Computed values

Y4CI5 [C2/m]; r2SCAN+rVV10; majority-minus-minority spin polarisation of the current 0.0 %; rms electron velocity at the Fermi level 2.56 10⁵ m/s; smallest principal plasma frequency 0.45 eV; resistivity scaling figure of merit ρ$_{0}$ × λ 56.5 10⁻¹⁶ Ω m²; ρλ along the best axis 26.9 10⁻¹⁶ Ω m²; (ρλ)_max (worst axis) 387.0 10⁻¹⁶ Ω m²
PtAu$_{2}$Te$_{6}$ [P$\bar{3}$1m]; r2SCAN+rVV10; majority-minus-minority spin polarisation of the current 0.0 %; rms electron velocity at the Fermi level 9.09 10⁵ m/s; smallest principal plasma frequency 5.33 eV; resistivity scaling figure of merit ρ$_{0}$ × λ 15.1 10⁻¹⁶ Ω m²; ρλ along the best axis 12.8 10⁻¹⁶ Ω m²; (ρλ)_max (worst axis) 16.7 10⁻¹⁶ Ω m²
TiRuB [P$\bar{6}$2m]; r2SCAN meta-GGA; majority-minus-minority spin polarisation of the current 0.0 %
Sc$_{2}$FeH$_{2}$ [I4/mmm]; r2SCAN meta-GGA; majority-minus-minority spin polarisation of the current 0.0 %; smallest principal plasma frequency 0.79 eV; highest Drude plasma frequency along any direction 4.20 eV; resistivity scaling figure of merit ρ$_{0}$ × λ 13.2 10⁻¹⁶ Ω m²; ρλ along the best axis 9.0 10⁻¹⁶ Ω m²; (ρλ)_max (worst axis) 161.4 10⁻¹⁶ Ω m²
CsP$_{2}$ [P2$_{1}$/m]; r2SCAN+rVV10; majority-minus-minority spin polarisation of the current 0.0 %; rms electron velocity at the Fermi level 4.85 10⁵ m/s; smallest principal plasma frequency 0.22 eV; resistivity scaling figure of merit ρ$_{0}$ × λ 74.5 10⁻¹⁶ Ω m²; ρλ along the best axis 25.9 10⁻¹⁶ Ω m²; maximum plasma frequency 3.24 eV
ScTiNi$_{2}$P$_{2}$ [P2$_{1}$/m]; r2SCAN meta-GGA; majority-minus-minority spin polarisation of the current 3 %; smallest principal plasma frequency 1.39 eV; highest Drude plasma frequency along any direction 2.09 eV; resistivity scaling figure of merit ρ$_{0}$ × λ 33.2 10⁻¹⁶ Ω m²; ρλ along the best axis 26.0 10⁻¹⁶ Ω m²; (ρλ)_max (worst axis) 53.5 10⁻¹⁶ Ω m²
SrPtN [P4/mmm]; r2SCAN meta-GGA; majority-minus-minority spin polarisation of the current 0.0 %
ScFeAl5 [P4/mmm]; r2SCAN meta-GGA; majority-minus-minority spin polarisation of the current 0.0 %; smallest principal plasma frequency 2.46 eV; highest Drude plasma frequency along any direction 2.78 eV; resistivity scaling figure of merit ρ$_{0}$ × λ 29.2 10⁻¹⁶ Ω m²; ρλ along the best axis 24.3 10⁻¹⁶ Ω m²; (ρλ)_max (worst axis) 32.4 10⁻¹⁶ Ω m²
YGe$_{2}$ [P6/mmm]; DFT (PBE); majority-minus-minority spin polarisation of the current 0.0 %
Nd$_{2}$SbTe$_{3}$ [P4$_{2}$/nmc]; r2SCAN+rVV10; majority-minus-minority spin polarisation of the current 0.0 %; rms electron velocity at the Fermi level 13.86 10⁵ m/s; smallest principal plasma frequency 0.48 eV; resistivity scaling figure of merit ρ$_{0}$ × λ 30.3 10⁻¹⁶ Ω m²; ρλ along the best axis 20.3 10⁻¹⁶ Ω m²; highest Drude plasma frequency along any direction 5.84 eV
FeNiSb$_{4}$ [P2/m]; r2SCAN meta-GGA; majority-minus-minority spin polarisation of the current 0.0 %; smallest principal plasma frequency 1.64 eV; highest Drude plasma frequency along any direction 4.87 eV; resistivity scaling figure of merit ρ$_{0}$ × λ 29.4 10⁻¹⁶ Ω m²; ρλ along the best axis 13.9 10⁻¹⁶ Ω m²; (ρλ)_max (worst axis) 87.8 10⁻¹⁶ Ω m²
UAl$_{3}$C$_{3}$ [P6$_{3}$/mmc]; r2SCAN meta-GGA; majority-minus-minority spin polarisation of the current -29 %; smallest principal plasma frequency 0.83 eV; highest Drude plasma frequency along any direction 2.85 eV; resistivity scaling figure of merit ρ$_{0}$ × λ 35.1 10⁻¹⁶ Ω m²; ρλ along the best axis 24.3 10⁻¹⁶ Ω m²; (ρλ)_max (worst axis) 298.7 10⁻¹⁶ Ω m²
NiB [Cmcm]; r2SCAN meta-GGA; majority-minus-minority spin polarisation of the current 0.0 %
tetragonal trinickel phosphide; r2SCAN meta-GGA; majority-minus-minority spin polarisation of the current 0.0 %; smallest principal plasma frequency 2.13 eV; highest Drude plasma frequency along any direction 3.52 eV; resistivity scaling figure of merit ρ$_{0}$ × λ 17.0 10⁻¹⁶ Ω m²; ρλ along the best axis 10.2 10⁻¹⁶ Ω m²; (ρλ)_max (worst axis) 25.5 10⁻¹⁶ Ω m²
ScNi [Pm$\bar{3}$m]; DFT (PBE); majority-minus-minority spin polarisation of the current 0.0 %
Hf$_{3}$Mo$_{3}$BeAs$_{2}$ [P$\bar{6}$2m]; r2SCAN meta-GGA; majority-minus-minority spin polarisation of the current 5 %; smallest principal plasma frequency 2.09 eV; highest Drude plasma frequency along any direction 2.91 eV; resistivity scaling figure of merit ρ$_{0}$ × λ 17.8 10⁻¹⁶ Ω m²; ρλ along the best axis 12.0 10⁻¹⁶ Ω m²; (ρλ)_max (worst axis) 23.6 10⁻¹⁶ Ω m²
β-MoNi$_{4}$; r2SCAN meta-GGA; majority-minus-minority spin polarisation of the current 0.0 %; smallest principal plasma frequency 2.94 eV; highest Drude plasma frequency along any direction 3.77 eV; resistivity scaling figure of merit ρ$_{0}$ × λ 11.0 10⁻¹⁶ Ω m²; ρλ along the best axis 8.9 10⁻¹⁶ Ω m²; (ρλ)_max (worst axis) 12.5 10⁻¹⁶ Ω m²
Ag$_{5}$Pb$_{2}$O$_{6}$ [P$\bar{3}$1m]; r2SCAN meta-GGA; majority-minus-minority spin polarisation of the current 0.0 %; smallest principal plasma frequency 1.96 eV; highest Drude plasma frequency along any direction 2.64 eV; resistivity scaling figure of merit ρ$_{0}$ × λ 49.7 10⁻¹⁶ Ω m²; ρλ along the best axis 42.1 10⁻¹⁶ Ω m²; (ρλ)_max (worst axis) 78.3 10⁻¹⁶ Ω m²
TlSiP [P$\bar{3}$m1]; r2SCAN meta-GGA; majority-minus-minority spin polarisation of the current 0.0 %; smallest principal plasma frequency 0.75 eV; highest Drude plasma frequency along any direction 4.62 eV; resistivity scaling figure of merit ρ$_{0}$ × λ 25.5 10⁻¹⁶ Ω m²; ρλ along the best axis 17.4 10⁻¹⁶ Ω m²; (ρλ)_max (worst axis) 407.9 10⁻¹⁶ Ω m²
Mg2Ni3Si [R-3m]; r2SCAN meta-GGA; majority-minus-minority spin polarisation of the current 0.0 %
CaCu5-type LaCu5 [P6/mmm]; r2SCAN+rVV10; majority-minus-minority spin polarisation of the current 0.0 %; rms electron velocity at the Fermi level 5.01 10⁵ m/s; smallest principal plasma frequency 4.10 eV; resistivity scaling figure of merit ρ$_{0}$ × λ 10.4 10⁻¹⁶ Ω m²; ρλ along the best axis 6.7 10⁻¹⁶ Ω m²; (ρλ)_max (worst axis) 14.4 10⁻¹⁶ Ω m²
La$_{3}$GeN [Pnma]; r2SCAN meta-GGA; majority-minus-minority spin polarisation of the current 21 %; smallest principal plasma frequency 1.47 eV; highest Drude plasma frequency along any direction 2.38 eV; resistivity scaling figure of merit ρ$_{0}$ × λ 36.3 10⁻¹⁶ Ω m²; ρλ along the best axis 23.1 10⁻¹⁶ Ω m²; (ρλ)_max (worst axis) 52.5 10⁻¹⁶ Ω m²
La$_{2}$Cu$_{2}$I [P$\bar{6}$m2]; r2SCAN+rVV10; majority-minus-minority spin polarisation of the current 0.0 %
LaCuP2 [I4/mmm]; r2SCAN+rVV10; majority-minus-minority spin polarisation of the current 0.0 %; rms electron velocity at the Fermi level 8.77 10⁵ m/s; smallest principal plasma frequency 1.00 eV; resistivity scaling figure of merit ρ$_{0}$ × λ 21.4 10⁻¹⁶ Ω m²; ρλ along the best axis 14.6 10⁻¹⁶ Ω m²; (ρλ)_max (worst axis) 363.8 10⁻¹⁶ Ω m²